First-principles data

formula, space group, method, ΔEf [eV/atom]
Ag1 Mg1 Zn1, #187, DFT (r2SCAN), -0.1
Rb2NaGaBi2, Ibam, r²SCAN+rVV10, -0.5
S1 Se1 Zr1, #186, r²SCAN+rVV10, -1.7
Ni1 Sb1 Y1, #194, DFT (r2SCAN), -0.9
Ca3Pd3TlPb2, Amm2, DFT (r2SCAN), -0.7
Sb1 Se4 Y5, #71, r²SCAN+rVV10, -1.9
Ge1 Ir4 Si3, #6, DFT (r2SCAN), -0.6
Ag1 Cl6 In1 K2, #14, r²SCAN+rVV10, -1.7